First-principles data

O adsorbed on clean GaAs(110), coverage 13.3 nm⁻², 1.35 nm² supercell; rev-vdW-DF2//r2SCAN+rVV10 (remark: a rebuilt layer, which a real surface needn't reach; r2SCAN+rVV10 missed its lab check on level shifts); shift of the vacuum level from the unmodified surface (against the potential deep in the slab): 0.39 eV